DFT results

Within r2SCAN+rVV10, one H2 molecule in fluorosilicate glass (SiOF) with 7% F (modelled as Si36F8O68) (at one cell's lowest site, centred 2.77 Å from the nearest atom of the undisturbed glass, closest contact H to F 2.61 Å, at rest) (remark: the glass is a bond-switching model) is found to have a highest harmonic eigenfrequency of the guest with the glass immobilised of 4370 cm-1, a 2nd highest guest harmonic frequency in the frozen-host approximation of 300 cm-1, a harmonic wavenumber ν̃ of the 3rd highest guest mode in a rigid glass matrix of 250 cm-1, a guest harm. vib. freq. (4th highest, glass fixed) of 220 cm-1, a guest harm. vib. freq. (5th highest, glass fixed) of 180 cm-1 and a guest harm. vib. freq. (6th highest, glass fixed) of 160 cm-1.

Within r2SCAN, an In atom (neighbours O at 2.04, 2.07, 2.07 and 2.12 Å; nearest metal Zn at 3.23 Å; 2.21 Å from the defect) at an O vacancy (charge +2; the missing O was bonded to 3 In and 1 Zn; nearest metals In at 2.2 Å, In at 2.6 Å, Zn at 2.7 Å, In at 2.7 Å and In at 3.3 Å) in amorphous phase of In-Ga-Zn-O with 2:1:1 cation stoichiometry (remark: such values missed their lab check, which had only other elements; a learned potential made the glass; includes a lasting rearrangement of the glass) is found to have a ¹¹⁵In quadrupolar coupling constant C_Q of 298 MHz and an EFG asymmetry parameter η of 0.27.

A C atom (in C2H3O; bonded to O and C, and to 3 Ta of the surface) of reacted acetic acid (split into C2H3O (on Ta) and OH (on Ta)) on bare Ta(110) slab (coverage 0.81 per nm²) was studied in r2SCAN ΔSCF on r2SCAN+rVV10 geometries (remark: other products may be lower), where its binding energy of the C 1s photoemission line (zero at the Fermi level, calibrated using one measured line) equals 284.63 eV.

the aqueous conversion of [CdCl3(H2O)3]⁻ (distorted octahedral, singlet) to [CdCl3(H2O)]⁻ (tetrahedral, singlet) (balanced by liquid water) was studied in ωB97M-V/SMD//B3LYP-D4 with no outer waters (remark: not checked against measurements), where its standard free energy change ΔG° at 25 °C equals -22.8 kJ mol⁻¹.